Task: estimate the DFT-PBEsol result for a 5-atom Au cluster on the hydroxylated α-Al2O3(0001) surface (bridging OH density 15.3 nm⁻²) (lowest form found, unreacted with the surface) (remark: the same calculation in r2SCAN+rVV10 missed its lab check; a larger cell may hold a lower, longer shape).
Answer: binding energy per atom relative to isolated adatoms (positive = bound) 1.42 eV, adatom detachment energy (one atom, final state an isolated adatom) 1.25 eV, formation energy per atom with respect to bulk metal 1.47 eV, binding energy per atom relative to free atoms (positive = bound) 2.27 eV and energy cost of dividing into two surface-bound clusters with 3 and 2 atoms 1.33 eV

Q: What does ωB97X-D3(BJ) give for gaseous PO2⁺ (singlet, cation of: phosphorus dioxide)?
A: The Hirshfeld charge q(P) is 1.11 e and the Hirshfeld charge per O atom is -0.06 e.

Task: estimate the DFT-HSE06 result for monoclinic (P21/c) ZrO2 with Al on 12.5% of the cation sites and compensating vacancies on 3.12% of the O sites (stress-free, one quasi-random Zr28Al4O62 cell).
Answer: mean static relative permittivity at constant strain 19.1, ε_min^S (static, smallest principal value) 16.2, second-largest principal static permittivity at constant strain 20.2 and largest principal low-frequency dielectric constant, clamped (fixed strain) 20.9

Task: estimate the HSE06 ΔSCF on r²SCAN geometries result for a Ga atom (with a share of the trapped electrons; neighbours O at 1.91, 1.92 and 1.95 Å; nearest metal Zn at 2.37 Å; 2.94 Å from the defect) at interstitial H (charge -1; as a hydroxyl; nearest metals Ga at 2.3 Å, Zn at 2.5 Å, Ga at 2.8 Å, Zn at 2.8 Å and Ga at 2.9 Å) in non-crystalline In–Ga–Zn oxide with [In]:[Ga]:[Zn] = 1:3:2 (remark: not checked against measurements; a learned potential made the glass; metals trap two of the electrons, and in HSE06 such forms are almost never as stable as charge +1; without the cell's charged background, about 0.2 eV higher per unit of positive charge).
Answer: ΔEB(Ga 2p) with respect to the pristine-film Ga average -0.91 eV